First-principles data

formula; system; method; remark; result
a-O0.6Al0.4; arsenic-on-oxygen substitution (AsO), mean over sites; HSE06; "this method failed its lab check; a learned potential made the glass"; Hubbard correlation energy U_eff of the center with charge 0 0.18 eV
amorphous HfAl2O5; V on Hf's site, mean over sites; HSE06; "this method failed its lab check; a learned potential made the glass"; "Hubbard correlation energy U_eff of the center with charge 0 0.94 eV; Hubbard correlation energy U_eff of the center with charge -1 1.93 eV"